Simulation summary

Task: estimate the r2SCAN result for Zn4Cu2Sr9O14 (001) (C2/m, #12) (Zn termination above O).
Answer: Zn surface-atom displacement along the outward normal, referenced to the slab center -0.12 Å

Q: What does r2SCAN give for RhNiLaSbP (100) (P4/nmm, #129) (RhNiLaSbP termination above RhNiLaSbP)?
A: The La surface-atom displacement along the outward normal, referenced to the slab center is -0.16 Å, the Ni surface-atom displacement along the outward normal, referenced to the slab center is -0.41 Å, the Rh surface-atom displacement along the outward normal, referenced to the slab center is -0.05 Å, the Sb surface-atom displacement along the outward normal, referenced to the slab center is 0.21 Å and the P surface-atom displacement along the outward normal, referenced to the slab center is 0.14 Å.

Task: estimate the r2SCAN result for the (101) surface of Cu2Sb-type MnAlGe (P4/nmm) (ending in Al over Mn).
Answer: Al surface-atom displacement along the outward normal, referenced to the slab center -0.27 Å

Q: What does r2SCAN give for the (010) surface of Ca5Ga6O14 (Cmc21) (ending in 2 O (out of CaO2) over O, half a plane of Ga, Ca (out of CaO2) and 2 O)?
A: The O surface-atom displacement along the outward normal, referenced to the slab center is -0.32 Å.

Q: What does r2SCAN give for the (110) surface of Fe5Ga2B2 (Cmce) (ending in half a plane of Fe over Fe and B)?
A: The Fe surface-atom displacement along the outward normal, referenced to the slab center is 0.02 Å.

Q: What does r2SCAN give for hexagonal iron germanide (10-10) (P6/mmm, #191) (half a layer of FeGe termination above Ge)?
A: The Fe surface-atom displacement along the outward normal, referenced to the slab center is -0.16 Å and the Ge surface-atom displacement along the outward normal, referenced to the slab center is 0.01 Å.

Q: What does r2SCAN give for GaMg4Sr (100) (Cmcm, #63) (GaMg4Sr termination above GaMg4Sr)?
A: The Sr surface-atom displacement along the outward normal, referenced to the slab center is 0.10 Å and the Ga surface-atom displacement along the outward normal, referenced to the slab center is 0.04 Å.

Q: What does r2SCAN give for Ga2Co3Mn (110) (Cmmm, #65) (half a layer of Co termination above Ga, Co and Mn)?
A: The Co surface-atom displacement along the outward normal, referenced to the slab center is -0.06 Å.

Q: What does r2SCAN give for the (0001) surface of 1T-LiTiS2 (P-3m1) (ending in half a plane of Li over S)?
A: The Li surface-atom displacement along the outward normal, referenced to the slab center is -0.43 Å.

Task: estimate the r2SCAN+rVV10 result for the (110) surface of cristobalite-like GeSe2 (I-42d) (ending in half a plane of GeSe2 over GeSe2).
Answer: Se surface-atom displacement along the outward normal, referenced to the slab center -0.53 Å and Ge surface-atom displacement along the outward normal, referenced to the slab center -2.21 Å

Q: What does r2SCAN give for ordered Rb0.5Li0.5F (110) (C2/c, #15) (LiF termination above RbF)?
A: The F surface-atom displacement along the outward normal, referenced to the slab center is 0.14 Å and the Li surface-atom displacement along the outward normal, referenced to the slab center is -0.25 Å.

Q: What does r2SCAN give for the (310) surface of Bi2W2O9 (Pbcn) (ending in O (out of 3 O) over O, W, Bi, O, 2 O, 2 O (out of 3 O) and O)?
A: The O surface-atom displacement along the outward normal, referenced to the slab center is -0.03 Å.